Calculated properties

HSE run on theta-Al2O3, N_O-V_Al complex, charge +3, spin 1/2, on the Al site with 4 O at a mean 1.77 Å and the O site with 3 Al at a mean 1.83 Å, about Cs symmetry, nucleus: Al with 4 O at 1.74 to 1.89 Å, 2.86 Å from the atom with the most spin, mean of 2 alike (remark: the isotropic part lacks core polarization) finished: isotropic hyperfine parameter a for ²⁷Al = -2.14 MHz, ²⁷Al anisotropic hyperfine constant b (A∥ = a + 2b) = 0.85 MHz
collision-limit rate theory on PBE0-D3(BJ)//ωB97X-D3(BJ) run on gas-phase proton-transfer ligand exchange between ZnCl2 and CH3CH(CH3)OH forming Zn(CH3CH(CH3)O)Cl + HCl (remark: the same calculation in ωB97M-V missed its lab check on rates; no saddle was found, and the real rate may be far lower) finished: common logarithm of an upper bound on the second-order rate coefficient in cm³ molecule⁻¹ s⁻¹ at 100 °C in the infinite-pressure limit = -22.2, common logarithm of an upper bound on the second-order rate coefficient in cm³ molecule⁻¹ s⁻¹ at 200 °C in the infinite-pressure limit = -19.6, common logarithm of an upper bound on the second-order rate coefficient in cm³ molecule⁻¹ s⁻¹ at 300 °C in the infinite-pressure limit = -17.9, common logarithm of an upper bound on the second-order rate coefficient in cm³ molecule⁻¹ s⁻¹ at 400 °C in the infinite-pressure limit = -16.7
r²SCAN + harmonic transition-state theory run on intact La–O bond near the amorphous La2O3/amorphous HfO2 interface, 0.9 Å into the amorphous HfO2 from interface 1, total charge 0, reaction: La-O + H2 → La-H + H-O (remark: one path at one site in one model; the H2 is bound to the site; only H's modes are counted, with one too many at the saddle; no tunnelling; not checked against measurements) finished: forward kinetic isotope effect, k_H/k_D, at 125 °C = 1.3, forward kinetic isotope effect, k_H/k_D, at 400 °C = 1.2, reverse H/D kinetic isotope effect at 125 °C = 1.8, reverse H/D kinetic isotope effect at 400 °C = 1.3
r²SCAN on r²SCAN+rVV10 geometries run on borosilicate glass (BSG) with 4 B atoms per 15 Si atoms (Si30B8O72 cell), reaction Si-O + H2 → Si-H + H-O of one molecule with one Si-O bond, attack at the Si of one SiO4 unit, 1.62 Å bond taken as typical, leaving O shared by 2 Si with a bridging angle of 136° (remark: barely checked against measurements; the glass is a bond-switching model; probably about 0.2 eV too low, to judge by coupled cluster on molecules) finished: E(TS) − E(free molecule) − E(empty glass) = 2.76 eV, transition-state energy above the molecule's lowest state beside the bond = 2.59 eV
PBEsol ΔSCF on r²SCAN+rVV10 geometries run on OH-terminated bixbyite In2O3(111) with a bridging OH density of 3.4 nm⁻², surface In atom (bonded to 5 O, and to O of the adsorbate; 1.4 Å below the adsorbate-free surface's top heavy atom; one of 2 alike) beside the adsorbed product of the step OH* + EtOH → OEt* + H2O, 0.56 nm⁻² coverage (remark: its calibration, in a metal, may not carry over; the product may have lower forms) finished: In 3d5/2 core ionization energy (relative to the vacuum level of the surface with no adsorbate, calibrated using one experimental peak) = 448.35 eV
rev-vdW-DF2 run on Cu(hfac)(cod) adsorbed on Al-terminated θ-CuAl2(001) precovered with 1.6 hfac per nm², 1.83 nm² cell, cod: 1,5-cyclooctadiene, hfac: hexafluoroacetylacetonate (remark: this method missed its lab check on clean surfaces; the surface itself rearranges; the layer rearranges into a higher form than its reference, and a lower one may exist; an adsorbed state may be short-lived; it may split as it lands) finished: surface binding energy of the adsorbate, E_b (negative if bound) = -2.53 eV
optB88-vdW//rev-vdW-DF2 run on Rh(C5H5) fragments adsorbed on Rh(100), A = 1.82 nm² (remark: not checked against measurements) finished: average formation energy per adsorbate at a coverage of 5.5 nm⁻², relative to bulk Rh and gas-phase CH4 and H2 = 5.45 eV
RPBE//rev-vdW-DF2 run on reaction Ru(acac)* + H* → Ru* + Hacac* on Al/Ru-terminated RuAl(110), Hacac: acetylacetone (enol), acac: acetylacetonate (remark: this method puts whole depositions too far uphill) finished: surface reaction energy ΔE, each adsorbate in its own cell = 0.84 eV
RPBE//rev-vdW-DF2 run on the reaction Hf(NH2)CpCl2* → HfCp(NH)Cl2* + H* on Hf/N-terminated HfN(100) (remark: the barrier may be too low, as DFT didn't follow the whole path) finished: forward activation barrier from the adsorbed reactant = 0.98 eV
ωB97M-V/SMD//B3LYP-D4 run on second transition state in the aqueous cleavage of the Si-O bond of SiF3-OGa(OH)2(H2O) (a cluster model of a silicate of Ga) by water, 3 further explicit waters, in pure water, associative path; at this point: H transfer finished: bond order (Wiberg) of the Si–O linkage to the departing fragment = 0.65, IAO net charge q(Si) of the central atom = 2.00 e, IAO charge on the leaving O = -0.93 e
r²SCAN+rVV10 run on a-SiO2 with 4.1 surface OH sites per nm², band of the bend of OH bonded to Si (the highest in wavenumber of 3 such; one mode per cell), simulation cell of 1.5 nm² (remark: not checked against measurements; one small patch, and a learned potential made the glass) finished: integrated IR absorption intensity per cell, polarised along the surface normal = 30 km/mol
GGA-PBEsol run on Hf0.5Zr0.5O2 (polar orthorhombic, No. 29) doped with Sc on 3.12% of cation sites and F on 1.56% of anion sites, σ = 0, single SQS configuration, Zr16Hf15ScO63F (remark: not checked against measurements) finished: polycrystalline bulk modulus in the Hill approximation = 212 GPa, isotropic aggregate shear modulus, (G_V + G_R)/2 = 107 GPa
binary-encounter-Bethe (BEB) theory on Hartree-Fock orbitals with an ωB97M-V threshold run on gaseous SiMe(OEt)2, name: diethoxo(methyl)silicon (remark: this method missed its lab check) finished: peak electron-impact TICS = 19.1 Å²
r²SCAN run on amorphous multicomponent oxide with In, Ga and Zn cations in a mole ratio of 3:1:2, O atom (bonded to 4 In; 3.78 Å from the defect) at interstitial H (charge +1; as a hydroxyl; nearest metals Ga at 2.3 Å, In at 2.7 Å, In at 2.7 Å, In at 2.9 Å and In at 2.9 Å) (remark: such values missed their lab check; a learned potential made the glass; includes a lasting rearrangement of the glass) finished: C_Q(¹⁷O) = 2.65 MHz, EFG asymmetry parameter η = 0.82
ωB97M-V/C-PCM//B3LYP-D4 run on H3PO4-promoted hydrolytic scission of the Si-O bond in SiF3-OGe(OH)3, modelling oxidized SiGe, in aqueous solution, associative pathway, 3 additional explicit waters, etchant concentration 1 mol/L (remark: this method missed its lab check) finished: ΔG for forming the fifth intermediate, an adduct, from the separate reactants at 25 °C = 36.5 kJ mol⁻¹
HSE06 on r²SCAN geometries run on amorphous gallium zinc oxide with an atomic Ga:Zn ratio of 2:1, Ga atom (neighbours O at 1.79, 1.83 and 1.89 Å; H at 1.66 Å; nearest metal Zn at 3.05 Å; 1.66 Å from the defect) at an O vacancy holding one H (charge 0; as H on metal; the missing O was bonded to 3 Ga; nearest metals Ga at 1.7 Å, Ga at 2.0 Å, Ga at 2.0 Å, Zn at 3.5 Å and Ga at 3.5 Å) (remark: not checked against measurements; a learned potential made the glass; this method's Ga and In couplings were 30 to 70% too small in two measured radicals; the isotropic part lacks core polarization; this form is never the stable one in HSE06) finished: isotropic hyperfine parameter for ⁶⁹Ga = 540 MHz, smallest-magnitude principal value of the ⁶⁹Ga hyperfine tensor = 503 MHz, intermediate-magnitude principal value of the ⁶⁹Ga hyperfine tensor = 508 MHz, ⁶⁹Ga hyperfine coupling A_zz (largest-magnitude principal value) = 610 MHz
r²SCAN ΔSCF on r²SCAN+rVV10 geometries run on bare Pt(111), surface Pt atom (bonded to 9 Pt, and to N of the adsorbate; 0.1 Å above the adsorbate-free surface's top heavy atom; one of 3 alike) beside adsorbed atomic N, coverage 0.94 per nm² finished: Pt 4f7/2 binding energy (referenced to the Fermi level, calibrated to one measured line) = 71.53 eV, binding energy offset of the platinum 4f7/2 photoemission peak from the substrate's own peak = 0.47 eV, Pt 4f7/2 initial-state shift vs. the substrate line = 0.20 eV, screening component of the substrate-referenced platinum 4f7/2 binding-energy shift = 0.27 eV
ωB97X-D3(BJ) run on protolytic elimination of HBr from BBr2F + HF to form BBrF2 in the gas phase finished: entropy of reaction at 298 K and 1 bar = 1.8 J/(mol K), reaction zero-point energy change ΔE_ZPE = -2.8 kJ mol⁻¹
one-shot HSE06 on r²SCAN+rVV10 orbitals and geometries run on unsupported 6-cation-layer (111) slab cleaved from ferroelectric o-Hf0.5Zr0.5O2 (Pca21), polar axis c, Hf and Zr in alternate planes, with 1 × (OH⁻ added on the positive face and H⁺ added on the negative face), doped with 2 N for O and 1 O vacancy per 45 Å² cell, dopants in the outermost cation layer at the polarization's positive face (remark: the same calculation in r2SCAN+rVV10 missed its lab check; includes a lasting rearrangement of the host) finished: dopant segregation energy with respect to the film centre (negative if favourable) = -1.006 eV per N
PBE0-D3(BJ)//ωB97X-D3(BJ) run on protolytic elimination of HCl from NbCl5 + PH3 to form Nb(PH2)Cl4 in the gas phase (remark: the same calculation in ωB97M-V missed its lab check on transition metals' reaction enthalpies) finished: enthalpy change of the reaction at 298 K = 59.0 kJ mol⁻¹
r²SCAN run on 4H-SiC, S_C-F_i complex, 4H polytype, charge -1, on the C site with 4 Si at 1.88 to 1.90 Å, atom: S with 4 Si at 2.20 to 2.30 Å and 1 F at 2.32 Å, part of the defect finished: ground-state q_Bader(S) = -1.50 e
GGA-PBEsol run on Al3 Ni2 [P-3m1, trigonal], Ni2Al3-type (D5₁₃), [2-1-10] uniaxial-stress tension finished: true stress at 15% tensile strain = 23.2 GPa
HSE06 (relaxed in HSE06) run on H_O (one H on an O site) in amorphous In-Ga-Mg oxide with In:Ga:Mg = 1:1:1 (remark: a learned potential made the glass; not checked against measurements; leaves out levels buried in the valence band; some of its traps are shallow in r2SCAN, and may ionise in a larger cell) finished: σ of the occupied KS defect level over sites, charge -1 = 0.24 eV
ωB97M-V//ωB97X-D3(BJ) run on gas-phase ion-pair formation e⁻ + Hf(OMe)4(SMe2) → Hf(OMe)4⁻ + Me2S⁺ + e⁻ (remark: not checked against measurements) finished: thermodynamic threshold (T = 0 K) = 9.76 eV